α-cristobalite SiO2(101) with a single-silanol density of 4.9 nm⁻², reaction O-Si(SiCl3)Cl2* + H2O → O-SiCl2(OH)* + SiHCl3 (co-reactant's ligand exchange; following O-H* + Si2Cl6 → O-Si(SiCl3)Cl2* + HCl; the grafted Si is bonded to one O of the surface; SiCl3 = trichlorosilyl), 1.63 nm² surface cell
functional: transition-state theory on r2SCAN+rVV10
remark: this method missed its lab check on barriers; a higher saddle may lie on the way; other bonds change too
log10(r/s⁻¹) per free site from the gas at 1 Torr and 100 °C: -13.1
log10(r/s⁻¹) per free site from the gas at 1 Torr and 200 °C: -10.0
log10(r/s⁻¹) per free site from the gas at 1 Torr and 300 °C: -7.9
log10(r/s⁻¹) per free site from the gas at 1 Torr and 400 °C: -6.5
log_10 k(100 °C) for barrier crossing by the adsorbed reactant (k in s⁻¹): -10.8
log_10 k(200 °C) for barrier crossing by the adsorbed reactant (k in s⁻¹): -5.9

silicon (100) surface in the 2×1 reconstruction with one hydrogen atom at each end of every dimer, etch step (*Si)2(*SiH)Si• + SF4(g) → (*Si)2(*SiH)SiF + SF3(g) (the dangling bond taking F from SF4), 1.18 nm² supercell
functional: transition-state theory on r2SCAN+rVV10
remark: this method missed its lab check on barriers; semilocal DFT tends to lower or remove radicals' barriers
log10(r/s⁻¹) for barrier crossing per vacant site from the gas at 1 Torr and 25 °C: 3.7
log10(r/s⁻¹) for barrier crossing per vacant site from the gas at 1 Torr and 250 °C: 2.9
log10(r/s⁻¹) for barrier crossing per vacant site from the gas at 1 Torr and 600 °C: 2.7
log10 of the forward rate constant (s⁻¹) at 25 °C, starting from the adsorbed reactant: 5.3
log10 of the forward rate constant (s⁻¹) at 250 °C, starting from the adsorbed reactant: 8.7
log10 of the forward rate constant (s⁻¹) at 600 °C, starting from the adsorbed reactant: 10.5

Ge(111) terminated with one H per outermost Ge atom, etch step (*Ge)3GeBr + HCl(g) → (*Ge)2GeBrCl + *GeH (HCl breaking the Ge-Ge back bond), surface unit cell of 1.25 nm²
functional: transition-state theory on RPBE//r2SCAN+rVV10
remark: r2SCAN+rVV10 missed its lab check on barriers
log10(rate/s⁻¹) per free site, from the gas at 1 Torr and 25 °C: -35.8
log10(rate/s⁻¹) per free site, from the gas at 1 Torr and 250 °C: -19.1
log10(rate/s⁻¹) per free site, from the gas at 1 Torr and 600 °C: -10.2